Calculated properties

isolated neutral B–Re diatomic system, lowest-energy state found, zero impact parameter, as a function of c.m. collision energy | scalar-relativistic PBE0 (remark: not checked against measurements) | distance of closest approach r0 at E = 1000 eV: 0.4168 angstrom | distance of closest approach r0 at E = 3000 eV: 0.2723 angstrom
isolated neutral Li–Fe diatomic system, lowest-energy state found, zero impact parameter, as a function of c.m. collision energy | scalar-relativistic LDA (remark: not checked against measurements) | distance of closest approach r0 at E = 1000 eV: 0.2589 angstrom | distance of closest approach r0 at E = 3000 eV: 0.149 angstrom